DFT results

formula & case & method & remark & Hf 4f7/2 binding energy (referenced to the vacuum level of the adsorbate-free surface, calibrated to one measured line) [eV] \\
\hline
clean monoclinic HfO2(001) slab & surface Hf atom (bonded to 6 O, and to Cl of the adsorbate; 1.2 Å below the adsorbate-free surface's top heavy atom) beside intact adsorbed TaCl5, adsorbed at a surface density of 0.95 × 10¹⁴ per cm² & PBEsol ΔSCF on r2SCAN+rVV10 geometries & its lab check passed, but had no case like this; the surface is metastable, as it has a lower form; its calibration, in a metal, may not carry over; at best metastable, as a reacted form is lower; less sure for a transition metal in a compound & 22.04 \\